1. gaseous InCl2I, name: dichloroiodoindium: ωB97M-V//ωB97X-D3(BJ) In 5s character of the excess-electron orbital in the relaxed anion 37 %, In 5p character of the excess-electron orbital in the relaxed anion 20 %, Cl 3p character of the excess-electron orbital in the relaxed anion 19 %, I 5p character of the excess-electron orbital in the relaxed anion 17 %, excess-electron orbital weight outside the occupied free-atom shells (relaxed anion) 7 %, rms radius of the added electron's orbital at the anion equilibrium geometry 2.3 Å
2. gaseous InMe(OtBu), name: (tert-butoxo)(methyl)indium: ωB97M-V//ωB97X-D3(BJ) In 5s character of the excess-electron orbital in the relaxed anion 33 %, In 5p character of the excess-electron orbital in the relaxed anion 26 %, C 2p character of the excess-electron orbital in the relaxed anion 21 %, O 2p character of the excess-electron orbital in the relaxed anion 8 %, excess-electron orbital weight outside the occupied free-atom shells (relaxed anion) 6 %, rms radius of the added electron's orbital at the anion equilibrium geometry 2.2 Å
3. gaseous InCl2(OEt), name: dichloro(ethoxo)indium: ωB97M-V//ωB97X-D3(BJ) In 5s character of the excess-electron orbital in the relaxed anion 38 %, In 5p character of the excess-electron orbital in the relaxed anion 25 %, Cl 3p character of the excess-electron orbital in the relaxed anion 20 %, O 2p character of the excess-electron orbital in the relaxed anion 7 %, excess-electron orbital weight outside the occupied free-atom shells (relaxed anion) 6 %, rms radius of the added electron's orbital at the anion equilibrium geometry 2.1 Å
4. gaseous InMeF2, name: difluoro(methyl)indium: ωB97M-V//ωB97X-D3(BJ) In 5s character of the excess-electron orbital in the relaxed anion 35 %, In 5p character of the excess-electron orbital in the relaxed anion 30 %, C 2p character of the excess-electron orbital in the relaxed anion 12 %, F 2p character of the excess-electron orbital in the relaxed anion 9 %, excess-electron orbital weight outside the occupied free-atom shells (relaxed anion) 9 %, rms radius of the added electron's orbital at the anion equilibrium geometry 2.0 Å
5. gaseous InCl(NH2)2, name: diamidochloroindium: ωB97M-V//ωB97X-D3(BJ) In 5s character of the excess-electron orbital in the relaxed anion 33 %, In 5p character of the excess-electron orbital in the relaxed anion 27 %, N 2p character of the excess-electron orbital in the relaxed anion 20 %, Cl 3p character of the excess-electron orbital in the relaxed anion 7 %, excess-electron orbital weight outside the occupied free-atom shells (relaxed anion) 9 %, rms radius of the added electron's orbital at the anion equilibrium geometry 2.1 Å
6. gaseous InF(OH), name: fluoro(hydroxo)indium: ωB97M-V//ωB97X-D3(BJ) In 5s character of the excess-electron orbital in the relaxed anion 51 %, O 2p character of the excess-electron orbital in the relaxed anion 18 %, In 5p character of the excess-electron orbital in the relaxed anion 16 %, F 2p character of the excess-electron orbital in the relaxed anion 7 %, excess-electron orbital weight outside the occupied free-atom shells (relaxed anion) 5 %, rms radius of the added electron's orbital at the anion equilibrium geometry 2.0 Å
7. gaseous InMe(NEt2), name: (diethylamido)(methyl)indium: ωB97M-V//ωB97X-D3(BJ) In 5s character of the excess-electron orbital in the relaxed anion 34 %, In 5p character of the excess-electron orbital in the relaxed anion 33 %, C 2p character of the excess-electron orbital in the relaxed anion 18 %, excess-electron orbital weight outside the occupied free-atom shells (relaxed anion) 4 %, rms radius of the added electron's orbital at the anion equilibrium geometry 2.2 Å
8. gaseous InFI, name: fluoroiodoindium: ωB97M-V//ωB97X-D3(BJ) In 5s character of the excess-electron orbital in the relaxed anion 39 %, I 5p character of the excess-electron orbital in the relaxed anion 37 %, In 5p character of the excess-electron orbital in the relaxed anion 14 %, F 2p character of the excess-electron orbital in the relaxed anion 7 %, rms radius of the added electron's orbital at the anion equilibrium geometry 2.4 Å
9. gaseous InMe(SH), name: methyl(sulfanyl)indium: ωB97M-V//ωB97X-D3(BJ) In 5s character of the excess-electron orbital in the relaxed anion 35 %, In 5p character of the excess-electron orbital in the relaxed anion 28 %, C 2p character of the excess-electron orbital in the relaxed anion 17 %, S 3p character of the excess-electron orbital in the relaxed anion 10 %, excess-electron orbital weight outside the occupied free-atom shells (relaxed anion) 6 %, rms radius of the added electron's orbital at the anion equilibrium geometry 2.3 Å
10. gaseous InOCl, name: chlorooxoindium: ωB97M-V//ωB97X-D3(BJ) In 5s character of the excess-electron orbital in the relaxed anion 48 %, In 5p character of the excess-electron orbital in the relaxed anion 17 %, Cl 3p character of the excess-electron orbital in the relaxed anion 16 %, O 2p character of the excess-electron orbital in the relaxed anion 11 %, excess-electron orbital weight outside the occupied free-atom shells (relaxed anion) 6 %, rms radius of the added electron's orbital at the anion equilibrium geometry 2.0 Å
11. gaseous InF2(OH), name: difluoro(hydroxo)indium: ωB97M-V//ωB97X-D3(BJ) In 5s character of the excess-electron orbital in the relaxed anion 46 %, In 5p character of the excess-electron orbital in the relaxed anion 21 %, F 2p character of the excess-electron orbital in the relaxed anion 13 %, O 2p character of the excess-electron orbital in the relaxed anion 10 %, excess-electron orbital weight outside the occupied free-atom shells (relaxed anion) 8 %, rms radius of the added electron's orbital at the anion equilibrium geometry 1.9 Å